C7H11NO5 [P-1] (+2% uniaxial strain along [010]) was studied in RS-DDH, where its calculated lowest direct band-gap energy E_dir equals 5.630 eV.
Within HSE06 hybrid DFT, ScZrTaO6 [P42nm] (at 10 GPa) is found to have a calculated lowest direct band-gap energy E_dir of 4.812 eV.
In3AlP2As2 [No. 35] was studied in GW (G0W0@HSE06), where its calculated lowest direct band-gap energy E_dir equals 1.642 eV.
Within M06-SX, calcium titanium hydride (CaTiH6) [No. 166] is found to have a calculated lowest direct band-gap energy E_dir of 1.624 eV.